{"formula": "disordered RuO2 on Ru(0001) with an OH density of 3.8 nm⁻² (ruthenium native-oxide model)", "case": "butanethiol adsorbed, 1.57 nm² supercell", "xc": "optB88-vdW//r²SCAN+rVV10", "remark": "not checked against measurements; its electronic state is in doubt; one patch of a glass that a learned potential made", "non-dissociative adsorption energy (negative if bound) [eV]": -1.65}
{"formula": "Ru(0001) with an adlayer of Zn atoms", "case": "surface cell area 1.02 nm²", "xc": "RPBE//rev-vdW-DF2", "remark": "not checked against measurements", "coverage-averaged adsorption energy at 1.0/nm², per adsorbate, negative when stable [eV]": -1.18, "coverage-averaged adsorption energy at 15.7/nm², per adsorbate, negative when stable [eV]": -1.45}
{"formula": "amorphous Si3N4 with 4.3 NH2 and 4.3 NH per 100 Å² of surface", "case": "reaction Mo(CO)6 → Mo(CO)5* + CO at a full inhibitor layer of butyltrihydroxysilane (bound by Si(nBu)(OH)3 + NH2* → SiC4H11O3* + NH3; 3.4 per nm²), 1.16 nm² supercell", "xc": "rev-vdW-DF2//r²SCAN+rVV10", "remark": "not checked against measurements; from a constrained structure, not a true saddle; its edge-sharing tetrahedra may be unusually reactive; one patch of a glass that a learned potential made; the slab has a lower form", "TS energy relative to separated reactants [eV]": 4.07, "activation barrier from the adsorbed state [eV]": 4.49, "ΔE‡ shift of the TS level by the inhibitor (inhibited − uninhibited, best site on each) [eV]": 3.41}
{"formula": "gas-phase dissociative ionization e⁻ + EtC≡CEt → CH3CH2CCCH2CH2 + H⁺ + 2 e⁻", "case": "parent molecule: 3-hexyne", "xc": "r²SCAN-D4//ωB97X-D3(BJ)", "0 K thermochemical threshold energy [eV]": 17.70}
{"formula": "amorphous In-Ga-Zn oxide (In:Ga:Zn = 1:1:2)", "case": "Zn atom (bonded to 4 O at 1.89 to 2.44 Å), defect-free, quenched sample 5", "xc": "LAK on r²SCAN geometries", "remark": "such values missed their lab check; a learned potential made the glass", "⁶⁷Zn quadrupole coupling C_Q (eQV_zz/h) [MHz]": 43.6}
{"formula": "gaseous NiCp2", "case": "name: bis(cyclopentadienyl)nickel", "xc": "binary-encounter-Bethe (BEB) theory on Hartree-Fock orbitals with an ωB97M-V threshold", "remark": "not checked against measurements; its ionization threshold is unsure; Hartree-Fock's electronic state may differ from DFT's", "maximum total electron-impact ionization cross section [Å²]": 24.1, "electron impact energy at maximum σ_ion [eV]": 76}
{"formula": "(0001)-oriented 4H-SiC in which every outermost silicon atom carries one hydrogen atom", "case": "etch step (*C)3SiH + HF(g) → (*C)3SiF + H2(g) (HF replacing H), 0.98 nm² surface cell", "xc": "r²SCAN+rVV10", "remark": "on the hexagonally stacked one of this polytype's two terraces", "Si-F distance at the transition state (a bond that the reaction forms) [Å]": 2.09, "H-H distance at the transition state (a bond that the reaction forms) [Å]": 0.91, "scissile F–H bond length in the transition structure [Å]": 1.24, "scissile Si–H bond length in the transition structure [Å]": 1.74, "ν_imag(TS) (lower bound) [cm^-1]": 866}
{"formula": "Sn on In's site with added H near the interface of amorphous Al2O3 on bixbyite In2O3(001)", "case": "0.9 Å into the bixbyite In2O3 from interface 1", "xc": "TASK", "remark": "one site in one model; shallow levels aren't counted", "stable defect charge q over the entire band gap of bixbyite-type In2O3 [e]": 2}
{"formula": "ScAuSi", "sg": "P-6m2", "case": "r2SCAN structure", "xc": "PBEsol", "a-axis ρ₀λ figure of merit in the constant-mean-free-path approximation [×10⁻¹⁶ Ω m²]": 79.2, "ρ₀λ product along c (constant mean free path approximation) [×10⁻¹⁶ Ω m²]": 85.8, "ρλ product (constant mean free path, from the direction-averaged conductivity) [×10⁻¹⁶ Ω m²]": 81.3}
{"formula": "tungsten (W)", "sg": "Im-3m, No. 229", "case": "H_i at the pure edge dislocation, b = (1/2)⟨111⟩,, b = 1/2⟨111⟩, line direction ⟨112⟩, slip plane (110), defect spacing of 7.7 Å along the line", "xc": "RPBE on PBEsol geometries", "remark": "the same calculation in r2SCAN missed its lab check", "dislocation binding energy Eb (Eb > 0 means attraction) [eV]": 0.83}
{"formula": "bare molybdenum(110)", "case": "reaction [C6H5N]H* + Mo(NMe2)4 → [C6H5N]Mo(NMe2)3* + HNMe2 (Mo(NMe2)4 = tetrakis(dimethylamido)molybdenum) at a full inhibitor layer of aniline (bound by aniline → C6H6N* + ½ H2; 2.6 per nm²), less one molecule per cell,, 1.54 nm² surface unit cell, gas-phase pressure of 10 Pa", "xc": "transition-state theory on optB88-vdW//r²SCAN+rVV10", "remark": "not checked against measurements; an unconfirmed saddle; its electronic state is in doubt; with estimated vibrations", "log10(r_net / s⁻¹) per site at 150 °C, competing reactions neglected": 3.9, "log10(r_net / s⁻¹) per site at 250 °C, competing reactions neglected": 2.3, "log10(r_net / s⁻¹) per site at 350 °C, competing reactions neglected": 1.1}
{"formula": "breakdown of Ti(HCl)NCl2 already adsorbed on N/Ti-terminated TiN(100) into TiNCl2* and HCl*", "xc": "RPBE//rev-vdW-DF2", "remark": "a bond is so stretched that an adsorbate may be little more than its pieces; freeing the products takes more than this barrier; a reactant or product has no intact minimum; the top lies below the separated reactants or products", "reaction barrier measured from the adsorbed reactant [eV]": -0.05}
{"formula": "otherwise clean Si(001)-2×1, with one Ge atom in the nearest like top site that isn't bonded to the site", "case": "reaction SiH3* → SiH2* + H* (decomposition of an adsorbed fragment; the group's H moves to a surface Si atom that is three or more bonds from its site, and its Si atom bonds to a surface Ge atom that is two bonds from its site) at the two atoms of one dimer (Si-SiH3 and Si-H), 2.36 nm² cell", "xc": "r²SCAN+rVV10", "d(H-Si) of the new bond, product [Å]": 1.49, "d(Si-Ge) of the new bond, product [Å]": 2.45}
{"formula": "a-InGaZnO (In:Ga:Zn = 1:3:6)", "case": "H atom (of a hydroxyl; nearest O at 0.970 and 2.25 Å; its O has Zn at 1.97 Å (which has 4 O), In at 2.14 Å (5 O)) at interstitial H (charge +1; as a hydroxyl; nearest metals Zn at 2.5 Å, Zn at 2.5 Å, In at 2.7 Å, Ga at 2.9 Å and Zn at 3.0 Å)", "xc": "HSE06 on r²SCAN geometries", "remark": "such values missed their lab check, which had only other elements; a learned potential made the glass; the structure isn't a minimum in HSE06", "²H quadrupole coupling constant C_Q [MHz]": 0.287, "asymmetry parameter of the nuclear quadrupole interaction": 0.09}
{"formula": "CH2NH_ads → CH2N_ads + H_ads on aluminum-terminated RuAl(100)", "xc": "harmonic transition-state theory on r²SCAN+rVV10//rev-vdW-DF2", "remark": "the same calculation in rev-vdW-DF2 missed its lab check on barriers", "log10 of the rate constant of the forward reaction in s⁻¹ at 200 °C": -3.6, "log10 of the rate constant of the forward reaction in s⁻¹ at 300 °C": -0.6, "log10 of the rate constant of the forward reaction in s⁻¹ at 400 °C": 1.5, "log10 of the reverse reaction rate per site in s⁻¹ at unit coverages and 300 °C": 1.2, "log10 of the reactive sticking probability at 300 °C": -3.8}
{"formula": "bixbyite indium oxide", "sg": "Ia-3, No. 206", "case": "zinc-on-indium substitution, charge +1, spin 1, on the In site with 6 O at a mean 2.19 Å, about C2 symmetry, nucleus: In with 6 O at 2.15 to 2.26 Å, 2.26 Å from the atom with the most spin, mean of 2 alike", "xc": "r²SCAN on HSE06 geometries", "remark": "a lower, rearranged state exists; the isotropic part lacks core polarization", "¹¹⁵In isotropic hyperfine constant [MHz]": -35.6, "anisotropic ¹¹⁵In hyperfine interaction constant b (A∥ = a + 2b) [MHz]": -1.03}
{"formula": "t-phase (P42/nmc) ZrO2 with 12.5% Ge substitution on the cation sublattice in a clustered, adjacent-site configuration", "case": "Zr28Ge4O64 supercell, zero stress", "xc": "HSE06", "remark": "not checked against measurements", "calculated E_gap (counting any defect levels) [eV]": 5.37}
{"formula": "a-HfO2 (6.7 OH/nm²)", "case": "surface Hf atom (bonded to 6 O, and to Cl of the adsorbate; 3.2 Å below the adsorbate-free surface's top heavy atom) beside intact adsorbed TiCl4, coverage 0.84 × 10¹⁴ cm⁻²", "xc": "r²SCAN+rVV10", "remark": "one small patch, and a learned potential made the glass; a bond of the surface opens", "min. Hf-O bond distance [Å]": 2.00, "largest bonded Hf–O distance [Å]": 2.27, "surface–adsorbate Hf–Cl bond length [Å]": 2.65}
{"formula": "C", "sg": "Fd-3m", "case": "recoiling C atom, bonded to 4 C, 184-atom cell at 0 K, kicked along [0.69 1 -0.38], 54° from pointing at a bonded neighbour, on a line that passes 0.8 Å from the C atom 4.3 Å ahead, one trajectory after a recoil of 46.9 eV", "xc": "r²SCAN molecular dynamics", "instantaneous KE of the primary recoil (t = 24.5 fs) [eV]": 2.43, "instantaneous KE of the primary recoil (t = 37.18 fs) [eV]": 0.74, "instantaneous KE of the primary recoil (t = 54.44 fs) [eV]": 1.20, "instantaneous KE of the primary recoil (t = 81.93 fs) [eV]": 0.39, "instantaneous KE of the primary recoil (t = 122.04 fs) [eV]": 0.32, "instantaneous KE of the primary recoil (t = 181.55 fs) [eV]": 0.03}
{"formula": "cristobalite-like GeSe2", "sg": "I-42d", "case": "W on Ge's site", "xc": "r²SCAN+rVV10 with HSE06 band edges", "ZPL energy for electron capture by the +1 charge state [eV]": 1.38, "Franck-Condon shift dFC for capture of an electron by a center of charge +1 [eV]": 0.15, "mean phonon energy of the q → q − 1 electron-capture transition with q = +1 [meV]": 27, "lower bound on the electron–phonon coupling strength (Huang–Rhys S) for electron capture at defect charge +1": 5.4, "classical electron capture barrier ΔEb (initial charge +1) [eV]": 2.57, "PL FWHM (300 K, electron capture, initial charge +1) [eV]": 0.21}
{"formula": "hexagonal gallium nitride", "case": "nitrogen-boron pair (N_{i}–B_{Ga}), lowest-energy configuration for each charge state", "xc": "DD-r²SCAN", "remark": "not checked against measurements", "relaxation volume ΔV_rel of the 0 charge state [Å3]": -1.5, "slope of the defect formation energy versus biaxial strain in the (001) plane (tensile positive) for charge state 0 [meV/%]": -51, "strain derivative of the defect formation energy for uniaxial stress along [100] (tensile strain positive), charge state 0, minimum over defect orientations [meV/%]": -72, "dE_f/dε for uniaxial stress ∥ [100] (ε > 0 in tension, q = 0, max. over orientations) [meV/%]": 93}
{"formula": "one Cs atom on free-standing pristine monolayer h-BN", "xc": "RPBE on r²SCAN+rVV10 geometries", "remark": "not checked against measurements", "through-sheet diffusion barrier from where the atom lands [eV]": 12.72}
{"formula": "zinc-blende GaAs", "sg": "F-43m", "case": "Cu on Ga's site, charge -2, atom: Ga with 4 As at 2.42 to 2.47 Å, 4.0 Å from the defect", "xc": "r²SCAN ΔSCF", "remark": "such values missed their lab check, which had only other elements; one k-point can split like atoms by about 0.3 eV", "Ga 2p binding energy shift with respect to the pristine bulk [eV]": -0.57, "initial-state term of ΔEB(Ga 2p) (defective minus perfect crystal) [eV]": -0.56, "ΔEB(Ga 2p) due to final-state effects (vs. the pristine host) [eV]": -0.01}
{"formula": "gaseous FCN⁻", "case": "doublet, anion of: cyanogen fluoride", "xc": "ωB97X-D3(BJ)", "vibrational wavenumber in the harmonic approximation (mode 1 out of 3, lowest first) [cm^-1]": 257, "vibrational wavenumber in the harmonic approximation (mode 2 out of 3, lowest first) [cm^-1]": 554, "vibrational wavenumber in the harmonic approximation (mode 3 out of 3, lowest first) [cm^-1]": 1935}
{"formula": "VIr3", "sg": "Pm-3m, No. 221", "case": "relaxed using the r2SCAN functional", "xc": "LAK + Boltzmann transport with a constant mean free path", "remark": "the same calculation in r2SCAN missed its lab check", "apparent carrier density 1/(e·abs(⟨RH⟩)) at 295 K [×10²² cm⁻³]": 33.0, "μ_Hall/ℓ (T = 295 K, MFP ℓ in nm) [cm²/(V s)]": 0.170}
{"formula": "Ga:ZrO2 in the antipolar Pbca phase, 12.5 cation% Ga, with compensating V_O on 3.12% of O sites", "case": "cell and ions relaxed to zero stress, single Zr28Ga4O62 SQS cell", "xc": "HSE06 on r²SCAN+rVV10 geometries", "remark": "not checked against measurements", "calculated E_gap (counting any defect levels) [eV]": 5.23}
{"formula": "Cl substituting for Ir at the metastable form of the coincidence interface of IrAl(110) with O-terminated α-quartz SiO2(0001)", "case": "1.27 nm² of interface per solute atom, surface cell ratio 10:6, relative rotation 0°, residual SiO2 strain 1.4% / -0.6%", "xc": "r2SCAN", "remark": "not checked against measurements; an idealized interface, with no sites tried inside the SiO2; the partner has distorted; the clean interface may be only metastable; the host has moments that may be an artifact; the solute relaxes over 1 Å off that site", "minimum segregation energy over all sites, relative to a substitutional site in bulk IrAl (negative if bound) [eV]": -5.96}
{"formula": "[In(H3SiO4)2(H2O)4]⁺ dissolved in water", "case": "octahedral, singlet, ligand bound by 2 O, protonated at O ×6; ligand, in any protonation state: silicate", "xc": "ωB97M-V/SMD//B3LYP-D4 with no outer waters", "q_IAO(In) [e]": 1.61, "mean IAO partial charge per coordinated H3SiO4 [e]": -0.59, "mean q_IAO per H₂O ligand [e]": 0.14, "highest IAO charge on any H atom [e]": 0.441}
{"formula": "amorphous InGaZnO4 of low density (4.75 g/cm³)", "case": "O atom (neighbours Ga at 1.82 Å (which has 4 O), Zn at 1.95 Å (4 O), In at 2.08 Å (5 O)), defect-free, quenched sample 4", "xc": "r²SCAN ΔSCF", "remark": "not checked against measurements; a learned potential made the glass", "O 1s core-level binding energy shift relative to the O average in the defect-free film [eV]": 0.16}
{"formula": "hydroxylated wurtzite ZnO(0001) (5.6 bridging OH nm⁻²)", "case": "reaction O-H* + O-Sn(NMe2)3* → (O)2Sn(NMe2)2* + HNMe2 (later ligand exchange; following O-H* + Sn(NMe2)4 → O-Sn(NMe2)3* + HNMe2; the grafted Sn is bonded to one O and one OH of the surface), 1.08 nm² surface cell", "xc": "r²SCAN+rVV10", "remark": "the polar slab has an unscreened field", "zero-point energy correction to the activation energy [eV]": -0.10, "change in zero-point energy on reaction to the separated products [eV]": 0.04}
{"formula": "a-InGaZnO (In:Ga:Zn = 4:2:3)", "case": "O atom (bonded to 2 In and 1 Zn; to 3 In without the defect; 1.58 Å from the defect) at interstitial H (charge -1; as a hydroxyl; nearest metals In at 2.6 Å, In at 2.7 Å, In at 2.8 Å, In at 2.8 Å and Zn at 3.1 Å)", "xc": "HSE06 on r²SCAN geometries", "remark": "such values missed their lab check; a learned potential made the glass; it may ionize in a larger cell; metals trap two of the electrons, and in HSE06 such forms are almost never as stable as charge +1; includes a lasting rearrangement of the glass", "C_Q(¹⁷O) [MHz]": 3.14}
{"formula": "clean (100) surface of silicon with p(2×2) ordering of buckled dimers", "case": "C atom (in C2F3O2; bonded to 3 F and C) of reacted CF3COOH (split into C2F3O2 (on Si) and H (on Si)), coverage 0.85 × 10¹⁴ cm⁻²", "xc": "r²SCAN+rVV10", "remark": "other products may be lower", "min. C-F bond distance [Å]": 1.33, "largest bonded C–F distance [Å]": 1.35, "r(C-C) [Å]": 1.52, "Δz above the uppermost heavy atom of the adsorbate-free surface [Å]": 2.4}